Computed values

We ran r2SCAN0 on SnGeSi6 [Cm] (Cm order with 50% unlike pairs) (remark: doubtful: it includes the strain energy of another functional's geometry) and found that its ΔE relative to the P-42m configuration is -4.140 meV/atom.

We ran PET-OMAD-S+D3(BJ) (machine-learned potential) on rhombohedral ordered AlTe0.5Se0.5 [R3m] and found that its second-order elastic constant C44 is 2.79 GPa and its Poisson's ratio (Voigt–Reuss–Hill average) is 0.369.

We ran DFT (PBE) on hexagonal GaP (+1% uniaxial strain along [11-20], other dimensions held) and found that its strain energy is 0.963 meV/atom and its uniaxial stress (+ tensile, − compressive) is 1.450 GPa.

When HfGeO4 [P4/nbm] is calculated with DFT (PBE) (remark: doubtful), the conduction-band effective mass is 0.64 m_0.

When rhombohedral IPZn2 [R-3m] is calculated with DFT-LDA, the mean density of states in a window of roughly ±0.2 eV centred on E_F is 0.264 states/eV per atom and the mean carrier speed at the Fermi energy is 5.642 10⁵ m/s.

We ran Stillinger-Weber (force field) on trigonal ordered ZnS0.5Se0.5 [P3m1] (+2% biaxial strain in the (0001) plane) (remark: without LO-TO splitting) and found that its top zone-centre optical mode is 435 cm⁻¹.

When BiRu2AsO6 [R3] (at 6 GPa) is calculated with DFT (PBEsol), the unit-cell edge length a is 5.581 Å, the c-axis length is 12.29 Å, the mass per unit volume is 8.745 g/cm^3, the mean distance to the closest neighbouring atom is 2.040 Å, the minimum distance from Bi to its nearest neighbors is 2.314 Å and the first-shell Bi bond distance (max.) is 2.449 Å.

We ran HSE06@PBE on GaAlN2 [Cm] and found that its calculated minimum direct band gap is 4.037 eV.

When LiMo3S6 [P-3m1] (on the lattice of LiMo3Se6) is calculated with vdW-DF-C09, the mean density of states in a window of roughly ±0.2 eV centred on E_F is 0.620 states/eV per atom.

We ran r2SCAN meta-GGA on hexagonal Al5W [P6322] (+1.6% uniaxial strain along [0001]) and found that its mean density of states in a window of roughly ±0.4 eV centred on E_F is 0.172 states/eV per atom, its strain energy is 3.451 meV/atom and its uniaxial stress (+ tensile, − compressive) is 4.417 GPa.

Experiment gives SeZn (F-43m) a band gap of 2.7 eV (zincblende, 298 K). We ran GW (G₀W₀@PBE) on zincblende SeZn and found that its calculated energy band gap is 2.4 eV.

When a 2D sheet of ClINi (-0.5% biaxial strain in its plane) is calculated with vdW-DF2 (remark: doubtful), the EA is 6.2 eV.

We ran PBE+U on Ca2YMn3O7 [Pmmm] and found that its cell volume per atom is 13 Å³ per atom.

We ran GFN1-xTB (tight binding) on hexagonal ordered Ge0.75Si0.25 [P-6m2] (+2% uniaxial strain along [0001], other dimensions held) and found that its minimum optical phonon frequency ω_min at the Γ point (imaginary modes negative) is 45.08 cm⁻¹.

We ran DFT (PBEsol) on Li2ZrF6 [P-31m] (-0.5% biaxial strain in the (0001) plane) (remark: doubtful) and found that its conduction-band effective mass is 4.40 m_0.

We ran PET-OMat-S (machine-learned potential) on NaCl-type BZr (on the lattice of ZrC) and found that its longitudinal sound velocity v_l (polycrystalline) is 7.157 km s⁻¹, its transverse acoustic velocity v_T in polycrystalline form is 3.401 km s⁻¹ and its Debye temperature (elastic) is 483.8 K.

We ran PET-MAD-S 1.6 (machine-learned potential) on trigonal O2Ti [P3221] (-1.6% uniaxial strain along [1-100]) and found that its strain energy is 0.731 meV/atom and its uniaxial stress (+ tensile, − compressive) is -0.727 GPa.

When a sheet of Pt2SSe3 (-1% biaxial strain in its plane) is calculated with DFT (PBEsol), the mean distance to the closest neighbouring atom is 2.434 Å, the thickness excluding van der Waals radii is 2.713 Å, the minimum distance from S to its nearest neighbors is 2.379 Å and the first-shell S bond distance (max.) is 2.393 Å.

When trigonal AlAs3Ga2 [P3m1] (+1.2% biaxial strain in the (0001) plane) is calculated with HSE06@PBE, the calculated energy band gap is 1.2 eV.

We ran DFT (PBEsol) on ErNbMo4 [F-43m] and found that its total magnetic moment per atom is 0.4 Bohr magnetons per atom.

When orthorhombic Si4TaTi2V [Pmm2] is calculated with DFT (PBEsol), the cell volume per atom is 14 Å³ per atom.

When monoclinic ordered Ge0.5Si2.5N4 [Pm] (-1.5% biaxial strain in the (001) plane) is calculated with PET-MAD-S 1.6 (machine-learned potential), the cell volume per atom is 10 Å³ per atom.

When orthorhombic CuZr [Cmcm] is calculated with DFT (PBE), the mean density of states in a window of roughly ±0.2 eV centred on E_F is 0.980 states/eV per atom, the mean carrier speed at the Fermi energy is 2.332 10⁵ m/s and the ΔE (vs. Cm phase) is 4.72 meV/atom.

We ran rev-vdW-DF2 on Cd2Pb2S3Se [P3m1] and found that its cell volume per atom is 31 Å³ per atom.